DFT results

Within rev-vdW-DF2, C2H5 adsorbed on Al-terminated RuAl(100) precovered with 9.3 Al per nm² (1.07 nm² cell) is found to have a net Bader charge on the adsorbate of -0.69 e, a work function change on adsorption of -0.04 eV and a highest harmonic wavenumber of the adsorbate of 2964 cm-1.
Within PBEsol, orthorhombic In4RhCa (Pmma) (r2SCAN-optimized geometry with lattice parameters b < c < a) is found to have a product ρλ of resistivity and mean free path (constant mean free path, along a) of 37.3 ×10⁻¹⁶ Ω m², a product ρλ of resistivity and mean free path (constant mean free path, along b) of 20.3 ×10⁻¹⁶ Ω m², a product ρλ of resistivity and mean free path (constant mean free path, along c) of 34.9 ×10⁻¹⁶ Ω m² and a product ρλ of resistivity and mean free path (constant mean free path, from the conductivity's mean over directions) of 28.7 ×10⁻¹⁶ Ω m².
An O atom (in OH; bonded to H, and to 3 Ta of the surface) of reacted acetic acid (split into C2H3O (on Ta) and OH (on Ta)) on bare Ta(110) (coverage 0.81 per nm²) was studied in PBEsol ΔSCF on r2SCAN+rVV10 geometries (remark: other products may be lower), where its core-level O 1s binding energy (from the Fermi level, calibrated to one measured line) equals 532.83 eV.
gaseous InMe(SH) (name: methyl(sulfanyl)indium) was studied in binary-encounter-Bethe (BEB) theory on Hartree-Fock orbitals with an ωB97M-V threshold (remark: not checked against measurements), where its peak total electron-impact ionization cross section equals 11.5 Å² and its electron energy at the peak of the ionization cross section equals 66 eV.